Calculated properties

With DD-PBE0 on HSE06 geometries, we obtain for the B–vacancy complex (B_Ga–V_Ga) in wurtzite GaN (charge -2, spin 1/2, about C1 symmetry, nucleus: Ga with 4 N at 1.94 to 2.00 Å, 3.25 Å from the atom with the most spin) an e²qQ/h for ⁶⁹Ga of -6.80 MHz and a spin-up minus spin-down electron count in the atom's Voronoi cell of -0.002 electrons.